DFT results

LaIrO₃ (Pnma, #62)
functional: perturbation theory (r2SCAN)
electronic permittivity, as AMSET was given it: 8.5

Bi₄MgTe₇ (P-3m1, #164)
functional: perturbation theory (r2SCAN)
electronic permittivity, as AMSET was given it: 19.4

Al₂SiTe (I-42d, #122)
functional: perturbation theory (r2SCAN)
electronic permittivity, as AMSET was given it: 9.7

LiAgGa₂S₄ (I-4, #82)
functional: perturbation theory (r2SCAN)
electronic permittivity, as AMSET was given it: 5.3

SnGe4Te4Se (R3m), temperature: 600, bands: hse06, carriers: holes, doping: 19
functional: perturbation theory (r2SCAN)
electronic permittivity, as AMSET was given it: 34.2

ZnCN₂ (I-42d, #122)
functional: perturbation theory (r2SCAN)
electronic permittivity, as AMSET was given it: 3.5

ordered Mg₀.₅Zn₀.₅SiAs₂ (I-4, #82)
functional: perturbation theory (r2SCAN)
electronic permittivity, as AMSET was given it: 9.9

Na3InO3 (P21/c), temperature: 900, bands: hse06, carriers: electrons, doping: 19
functional: perturbation theory (r2SCAN)
electronic permittivity, as AMSET was given it: 3.2